First-principles data

r2SCAN meta-GGA predicts that Ni3Sn2 (Pnma) (r2SCAN structure, axes b < a < c) has a ρ₀λ product along a (constant mean free path approximation) of 10.2 ×10⁻¹⁶ Ω m², a ρ₀λ product along b (constant mean free path approximation) of 16.8 ×10⁻¹⁶ Ω m², a ρλ along the c axis at constant λ of 19.7 ×10⁻¹⁶ Ω m² and a ρλ product (constant mean free path, from the direction-averaged conductivity) of 14.4 ×10⁻¹⁶ Ω m². HSE06 hybrid DFT predicts that orthorhombic YCoSi2 (Cmcm, no. 63) (DFT-r2SCAN optimised structure, c0 < a0 < b0) has a ρ₀λ product along a (constant mean free path approximation) of 11.2 ×10⁻¹⁶ Ω m², a ρ₀λ product along b (constant mean free path approximation) of 34.6 ×10⁻¹⁶ Ω m², a ρλ along the c axis at constant λ of 8.75 ×10⁻¹⁶ Ω m² and a ρλ product (constant mean free path, from the direction-averaged conductivity) of 12.9 ×10⁻¹⁶ Ω m².